crystal	case	functional	remark	result
the aqueous oxidation of the Si-Si bond of SiF3-SiH2F (a cluster model of silicon) by HO2⁻	3 further explicit waters, etchant at 1 mol/L, multistep oxidation	r2SCAN-D4/SMD//B3LYP-D4	this method missed its lab check; the change with temperature is unreliable	log10 of the per-bond transition state theory rate in s⁻¹ at 80 °C in 1 M etchant 6.8
reaction of the SiGe model cluster GeH3-SiH3 with OH⁻ and N(CH3)4⁺ in water that breaks the Ge–Si bond	3 further explicit waters, etchant at 1 mol/L, its parts already together, direct path with no adduct	PBE0-D3(BJ)/SMD//B3LYP-D4	this method missed its lab check; the change with temperature is unreliable; ωB97M-V's barriers for Ge and SiGe are far above those from measured etch rates	log10 of the pseudo-first-order Eyring rate constant per bond in s⁻¹ at 80 °C and 1 mol/L preassociated etchant -3.9
Si–N bond cleavage by aqueous HF2⁻ in the silicon nitride cluster model Si(NHSiH3)(OH)2-NHSiH3	3 further explicit waters, etchant at 1 mol/L, associative path	PBE0-D3(BJ)/SMD//B3LYP-D4	this method missed its lab check; the change with temperature is unreliable; ωB97M-V's Si-N barriers are far below those from measured etch rates	log10 of the per-bond transition state theory rate in s⁻¹ at 80 °C in 1 M etchant 2.9
the aqueous cleavage of the Si-O bond of Si(NH2)(OH)2-OSiH3 (a cluster model of silicon oxynitride) by acid hydrolysis with H3O⁺	3 further explicit waters, etchant at 1 mol/L, associative path	ωB97M-V/C-PCM//B3LYP-D4	this method missed its lab check; probably overstates the barrier, as another protonated group would leave first	log10 of the per-bond transition state theory rate in s⁻¹ at 25 °C in 1 M etchant 7.7
the aqueous cleavage of the Ti-N bond of TiF3-NH2 (a cluster model of the oxidised surface of a nitride of Ti) by H3PO4	3 further explicit waters, etchant at 1 mol/L, a path on which the metal first binds the new group	ωB97M-V/C-PCM//B3LYP-D4	this method missed its lab check; the change with temperature is unreliable; the metal has fewer neighbors than in many solids, so may react far more easily than its film; the metal may hold too few waters; ωB97M-V's barriers on metals are below measured ones	log10 of the per-bond transition state theory rate in s⁻¹ at 80 °C in 1 M etchant 5.9; log10 of the per-bond transition state theory rate in s⁻¹ at 160 °C in 1 M etchant 7.2
the aqueous cleavage of the In-N bond of InCl2(H2O)-NHIn(OH)2(H2O) (a cluster model of InN) by HF with H3O⁺	3 further explicit waters, etchant at 1 mol/L, its parts already together, a path on which the metal first binds the new group	PBE0-D3(BJ)/SMD//B3LYP-D4	this method missed its lab check; the change with temperature is unreliable; the metal has fewer neighbors than in many solids, so may react far more easily than its film; the metal may hold too few waters; ωB97M-V's barriers on metals are below measured ones; forms with a further bridge, which can be much lower, were left out	log10 of the pseudo-first-order Eyring rate constant per bond in s⁻¹ at 80 °C and 1 mol/L preassociated etchant 2.7
cleavage of the B–O bond in the borosilicate glass model cluster B(OH)2-OSi(OH)3 by aqueous HF	6 further explicit waters, etchant at 1 mol/L, associative path	PBE0-D3(BJ)/SMD//B3LYP-D4	this method missed its lab check; the change with temperature is unreliable	log10 of the per-bond transition state theory rate in s⁻¹ at 80 °C in 1 M etchant 4.6
Al–Sb bond cleavage in AlCl2(H2O)-SbH2 (a cluster model of AlSb) by H3PO4 in aqueous solution	3 further explicit waters, etchant at 1 mol/L, a path on which the metal first binds the new group	LC-ωPBE-D3(BJ)/SMD//B3LYP-D4	this method missed its lab check; the change with temperature is unreliable; the metal has fewer neighbors than in many solids, so may react far more easily than its film; the metal may hold too few waters; ωB97M-V's barriers on metals are below measured ones	log10 of the per-bond transition state theory rate in s⁻¹ at 80 °C in 1 M etchant 7.9; log10 of the per-bond transition state theory rate in s⁻¹ at 160 °C in 1 M etchant 6.7
OH⁻/N(CH3)4⁺ attack on the Si–N bond of Si(OSiH3)2(NH2)–NHSiH3 (SiON cluster model) in water	3 further explicit waters, etchant at 1 mol/L, its parts already together, associative path	LC-ωPBE-D3(BJ)/SMD//B3LYP-D4	this method missed its lab check; the change with temperature is unreliable; probably overstates the barrier, as another protonated group would leave first; ωB97M-V's Si-N barriers are far below those from measured etch rates	log10 of the pseudo-first-order Eyring rate constant per bond in s⁻¹ at 80 °C and 1 mol/L preassociated etchant 4.2
reaction of the SiCN model cluster Si(CH3)(NH2)2-NHSiH3 with OH⁻ and N(CH3)4⁺ in water that breaks the Si–N bond	3 further explicit waters, etchant at 1 mol/L, its parts already together, associative path	r2SCAN-D4/SMD//B3LYP-D4	this method missed its lab check; the change with temperature is unreliable; ωB97M-V's Si-N barriers are far below those from measured etch rates	log10 of the pseudo-first-order Eyring rate constant per bond in s⁻¹ at 80 °C and 1 mol/L preassociated etchant 0.8
Si-Si bond oxidation in an aqueous medium with ClO⁻ as the oxidant (silicon represented by a SiH(OH)2-SiH3 cluster)	3 further explicit waters, etchant at 1 mol/L, multistep oxidation	PBE0-D3(BJ)/SMD//B3LYP-D4	this method missed its lab check; the change with temperature is unreliable; only the oxidant's O transfer was searched, and its Cl transfer may be much faster	log10 of the per-bond transition state theory rate in s⁻¹ at 80 °C in 1 M etchant 6.0
aqueous-phase scission of the Si-O linkage by HF with H3O⁺ in the Si(CH3)2(OH)-OSi(OH)3 cluster representing a low-κ organosilicate dielectric	3 further explicit waters, etchant at 1 mol/L, its parts already together, direct path with no adduct	LC-ωPBE-D3(BJ)/SMD//B3LYP-D4	this method missed its lab check	log10 of the pseudo-first-order Eyring rate constant per bond in s⁻¹ at 25 °C and 1 mol/L preassociated etchant -0.5